At the r²SCAN level, hexagonal ordered Hf0.5Zr0.5As (P63mc, hexagonal) shows an average Bader charge of Hf of 1.71 e, an average Bader charge of Zr of 1.63 e and an average Bader charge of As of -1.67 e.

According to r²SCAN, tetragonal La5Pd2Al (I4/mcm, tetragonal) has an average Bader charge of La of 1.01 e, an average Bader charge of Pd of -1.65 e and an average Bader charge of Al of -1.77 e.

According to r²SCAN, monoclinic La3NiPt (P21/m, monoclinic) has an average Bader charge of La of 1.03 e, an average Bader charge of Ni of -1.10 e and an average Bader charge of Pt of -1.99 e.

At the r²SCAN level, rhombohedral MgSn(CO3)2 (R-3, rhombohedral) shows an average Bader charge of Mg of 1.79 e, an average Bader charge of Sn of 1.57 e, an average Bader charge of C of 2.37 e and an average Bader charge of O of -1.35 e.

At the r²SCAN+rVV10 level, Cd2Ge2As3P (C2) shows an average Bader charge of Cd of 0.57 e, an average Bader charge of Ge of 0.60 e, an average Bader charge of As of -0.55 e and an average Bader charge of P of -0.70 e.

At the r²SCAN level, orthorhombic Hf3NiRh2InAl2 (Amm2, orthorhombic) shows an average Bader charge of Hf of 1.59 e, an average Bader charge of Ni of -2.31 e, an average Bader charge of Rh of -2.29 e, an average Bader charge of In of -0.25 e and an average Bader charge of Al of 1.18 e.

At the r²SCAN+rVV10 level, Ca3RhBi2 (Pnma) shows an average Bader charge of Ca of 1.36 e, an average Bader charge of Rh of -1.22 e and an average Bader charge of Bi of -1.43 e.

At the r²SCAN+rVV10 level, hexagonal gadolinium polonide (P-6m2, hexagonal) shows an average Bader charge of Gd of 1.29 e and an average Bader charge of Po of -1.29 e.

According to r²SCAN, tetragonal Ni12Pt3Cu (P4/mmm, tetragonal) has an average Bader charge of Ni of 0.17 e, an average Bader charge of Pt of -0.68 e and an average Bader charge of Cu of 0.03 e.

At the r²SCAN level, rhombohedral BaMg2AgAu4 (R-3m, rhombohedral) shows an average Bader charge of Ba of 1.34 e, an average Bader charge of Mg of 1.59 e, an average Bader charge of Ag of 0.02 e and an average Bader charge of Au of -1.14 e.

According to r²SCAN, rhombohedral Eu2NH (R-3m, rhombohedral) has an average Bader charge of Eu of 1.31 e, an average Bader charge of N of -1.86 e and an average Bader charge of H of -0.77 e.

At the r²SCAN level, monoclinic Sr3Mg2In4 (C2/m, monoclinic) shows an average Bader charge of Sr of 1.33 e, an average Bader charge of Mg of 1.19 e and an average Bader charge of In of -1.59 e.

At the r²SCAN level, rhombohedral Y2Mg17 (R-3m, rhombohedral) shows an average Bader charge of Y of 1.33 e and an average Bader charge of Mg of 0.66 e.

At the r²SCAN level, PaBe13 (Fm-3c) shows an average Bader charge of Pa of 1.39 e and an average Bader charge of Be of -0.11 e.

According to r²SCAN+rVV10, monoclinic vanadium pentafluoride (P21, monoclinic) has an average Bader charge of V of 2.61 e and an average Bader charge of F of -0.52 e.

At the r²SCAN level, tetragonal Pd7SnSb2Te2 (I4/mmm, tetragonal) shows an average Bader charge of Pd of -0.28 e, an average Bader charge of Sn of 0.83 e, an average Bader charge of Sb of 0.51 e and an average Bader charge of Te of 0.07 e.

According to r²SCAN, monoclinic AgCrO3F (C2/m, monoclinic) has an average Bader charge of Ag of 0.88 e, an average Bader charge of Cr of 2.21 e, an average Bader charge of O of -0.82 e and an average Bader charge of F of -0.63 e.

According to r²SCAN, trigonal BaPdUO6 (P-31c, trigonal) has an average Bader charge of Ba of 1.70 e, an average Bader charge of Pd of 1.48 e, an average Bader charge of U of 2.95 e and an average Bader charge of O of -1.02 e.

At the r²SCAN level, trigonal Li3CmBi2 (P-3m1, trigonal) shows an average Bader charge of Li of 0.86 e, a ⟨q_Bader⟩(Cm) of 1.45 e and an average Bader charge of Bi of -2.02 e.

According to r²SCAN, Ti8GaGe2 (C2/m) has an average Bader charge of Ti of 0.66 e, an average Bader charge of Ga of -1.58 e and an average Bader charge of Ge of -1.87 e.

According to r²SCAN, CaAuGa (Imm2) has an average Bader charge of Ca of 1.42 e, an average Bader charge of Au of -1.25 e and an average Bader charge of Ga of -0.17 e.

At the r²SCAN+rVV10 level, Cs2NaSbS4 (Fddd) shows an average Bader charge of Cs of 0.84 e, an average Bader charge of Na of 0.83 e, an average Bader charge of Sb of 1.59 e and an average Bader charge of S of -1.02 e.

According to r²SCAN+rVV10, monoclinic C16H16I2O14Zn2 (C2, monoclinic) has an average Bader charge of Zn of 1.44 e, an average Bader charge of H of 0.49 e, an average Bader charge of C of 0.40 e, an average Bader charge of O of -1.25 e and an average Bader charge of I of 0.13 e.

According to r²SCAN, tetragonal Cu4PdS4 (I-42m, tetragonal) has an average Bader charge of Cu of 0.62 e, an average Bader charge of Pd of 0.16 e and an average Bader charge of S of -0.66 e.

According to r²SCAN, tetragonal Ca2BiH (P4/nmm, tetragonal) has an average Bader charge of Ca of 1.39 e, an average Bader charge of Bi of -1.98 e and an average Bader charge of H of -0.81 e.

At the r²SCAN+rVV10 level, monoclinic Sr2LaPaP4 (P2/m, monoclinic) shows an average Bader charge of Sr of 1.44 e, an average Bader charge of La of 1.70 e, an average Bader charge of Pa of 2.02 e and an average Bader charge of P of -1.65 e.

At the r²SCAN+rVV10 level, orthorhombic RbLa2AgS4 (Cmcm, orthorhombic) shows an average Bader charge of Rb of 0.82 e, an average Bader charge of Ag of 0.27 e, an average Bader charge of La of 1.91 e and an average Bader charge of S of -1.23 e.

According to r²SCAN+rVV10, Cs12PaO7 (R-3) has an average Bader charge of Cs of 0.57 e, an average Bader charge of Pa of 2.83 e and an average Bader charge of O of -1.38 e.

At the r²SCAN level, monoclinic AlNb(PO4)2(SO4) (Cc, monoclinic) shows an average Bader charge of Al of 2.64 e, an average Bader charge of Nb of 3.00 e, an average Bader charge of P of 3.92 e, an average Bader charge of S of 4.18 e and an average Bader charge of O of -1.47 e.

At the r²SCAN level, orthorhombic Fe2Ru3Ir7 (Fmmm, orthorhombic) shows an average Bader charge of Fe of 0.79 e, an average Bader charge of Ru of 0.21 e and an average Bader charge of Ir of -0.32 e.

At the r²SCAN level, cubic Gd4IrIn (F-43m, cubic) shows an average Bader charge of Gd of 0.98 e, an average Bader charge of Ir of -2.52 e and an average Bader charge of In of -1.40 e.

According to r²SCAN, monoclinic Na3CrZr2S6 (C2/m, monoclinic) has an average Bader charge of Na of 0.86 e, an average Bader charge of Cr of 1.27 e, an average Bader charge of Zr of 2.09 e and an average Bader charge of S of -1.34 e.